{"formula": "Br₆HgPu₂", "sg": "No. 12", "xc": "r²SCAN+rVV10", "distance to the next valence band of its spin [eV]": 0.04}
{"formula": "SrPt2SnSb", "sg": "P21/m", "xc": "DFT-r2SCAN", "colour CIELAB (L*)": 79, "colour CIELAB (a*)": 3, "colour CIELAB (b*)": 10, "colour CIELAB (C*)": 10}
{"formula": "Ni₂ScSn", "sg": "No. 194", "xc": "DFT-r2SCAN", "energy of formation [eV per atom]": -0.52}
{"formula": "CoCu₂S₄Si", "sg": "No. 121", "xc": "DFT-r2SCAN", "electrons per atom (filled shells, Cu 3d)": 9.7, "band centre from the valence band top (filled shells, Cu 3d) [eV]": -2.11, "electrons per atom (filled shells, Co 3d)": 7.5, "band centre from the valence band top (filled shells, Co 3d) [eV]": -2.98, "electrons per atom (filled shells, Si 3p)": 2.2, "electrons per atom (filled shells, S 3p)": 4.8}